Calculated properties

formula & case & theory & remark & result \\
\hline
Mo(110) at a terrace loading of 8.0 F/nm² & etch step *MoOF + *F → MoOF2(g) (the Mo is an adatom, and takes F from the terrace), 1.12 nm² cell & r²SCAN+rVV10 & not checked against measurements; other bonds change too & reaction energy excluding product desorption 0.62 eV \\
clean Ru(0001) surface & reaction [CH3S]* + Ru(tmm)(CO)3 → [CH3S]Ru(tmm)(CO)2* + CO (Ru(tmm)(CO)3 = tricarbonyl(trimethylenemethane)ruthenium) at a full inhibitor layer of methanethiol (bound by MeSH → CH3S* + ½ H2; 6.3 per nm²), 1.57 nm² cell & r²SCAN+rVV10 & not checked against measurements & energy change of reaction from isolated reactants to adsorbed products 1.14 eV \\